{"formula": "NaLaPb₂", "sg": "P4/mmm, #123", "xc": "LDA", "energy of formation [eV/atom]": -0.5}
{"formula": "TaO (tantalum(II) oxide)", "sg": "Pm-3m, #221", "xc": "r²SCAN", "bulk modulus [GPa]": 283}
{"formula": "Pd2Au", "sg": "C2/c", "xc": "r²SCAN", "shear modulus [GPa]": 33, "Young's modulus [GPa]": 93}
{"formula": "CdSnF₆(01-12) surface", "sg": "R-3, #148", "xc": "DD-RSH-CAM, as a correction to r²SCAN+rVV10", "ionisation energy by DD-RSH-CAM [eV]": 14.39, "electron affinity by DD-RSH-CAM [eV]": 4.17}
{"formula": "Sr4Bi2O", "sg": "I4/mmm", "xc": "r²SCAN+rVV10", "density [g/cm³]": 5.97, "energy above competing phases [meV/atom]": -72, "cohesive energy [eV/atom]": 3.98}
{"formula": "Ta54O", "sg": "P-4m2", "case": "no spin", "xc": "r²SCAN", "calculated band gap [eV]": 0.0}
{"formula": "Gd₂Sn", "sg": "P6₃/mmc, #194", "case": "transition: Curie", "xc": "r²SCAN disordered spins", "mean-field Curie temperature from disordered spins [K]": 1128}
{"formula": "La2Ga4O9", "sg": "Pbam", "case": "(201) surface", "xc": "r²SCAN", "surface energy [J/m2]": 0.8}
{"formula": "Li (elemental lithium)", "sg": "Im-3m, #229", "case": "NM calculation", "xc": "r²SCAN+rVV10", "energy of formation [eV/atom]": 0.0}
{"formula": "Sr₂Pd₃As₃", "sg": "Cmcm, #63", "xc": "r²SCAN", "density [g/cm³]": 6.91, "energy above competing phases [meV/atom]": 190, "cohesive energy [eV/atom]": 3.82, "states at Fermi level [per eV per atom]": 0.62}
{"formula": "KCa₈Mn₁₅Sb₁₆", "sg": "Cm, #8", "xc": "r²SCAN+rVV10", "volume [Å³/atom]": 27}
{"formula": "Ti₂Si", "sg": "I4/mcm, #140", "xc": "r²SCAN", "elongation of the equilibrium shape": 1, "flatness of the equilibrium shape": 1.07, "mean surface energy of the equilibrium shape [J/m²]": 2.314, "formation energy of a 5 nm particle [eV per atom]": -0.434, "sphericity of the equilibrium shape": 0.96}
{"formula": "Hf₃CBi(010) surface", "sg": "Cmcm, #63", "xc": "r²SCAN", "surface energy [J/m2]": 1.0}
{"formula": "moganite (SiO2)", "sg": "C2/c", "case": "Cu on Si's site", "xc": "the study of a defect in HSE06 (with r²SCAN's lattice and size correction)", "defect's donor level by HSE06, below the conduction-band bottom [eV]": 7.32, "defect's acceptor level by HSE06, above the valence-band top [eV]": 2.01, "defect's deepest level by HSE06, from the nearer band edge [eV]": 3.47}
{"formula": "PbMgO3", "sg": "R-3", "case": "(01-15) surface", "xc": "r²SCAN", "surface energy [J/m2]": 1.1}
{"formula": "Gd₇Pt₂Te₂(011) surface", "sg": "Imm2, #44", "xc": "r²SCAN+rVV10", "surface energy [J/m2]": 0.9}